NaYPaS4 [Imma] by r²SCAN+rVV10 → n-type DOS effective mass 1.0 m_0, effective density of states at the conduction band edge at 300 K 2.5e+19 cm^-3, separation between the lowest conduction band and the next one of the same spin 0.00 eV, exchange splitting between the conduction band minima of the two spin channels 0.18 eV, mh* 19 m_0, hole density-of-states effective mass 7.8 m_0
Cs2CaFeI6 [C2/m] by r²SCAN+U+rVV10 → enthalpy of formation -1.42 eV atom⁻¹
NbNiZn [P-62m] by r2SCAN meta-GGA → average atomic basin volume of niobium from Bader analysis 14.3 Å^3, average atomic basin volume of nickel from Bader analysis 13.8 Å^3, average atomic basin volume of zinc from Bader analysis 13.2 Å^3
Ba5Nb5O14 [P2/m] by r2SCAN meta-GGA (remark: metallic, and in good metals electrons carry most of the heat) → ratio of bulk modulus to shear modulus 1.77, speed of longitudinal sound waves 6.48 km s⁻¹, sound velocity vT (shear mode) 3.68 km s⁻¹, Debye sound velocity vD 4.09 km s⁻¹, Debye temperature 502 K, κ_min 1.3 W/m·K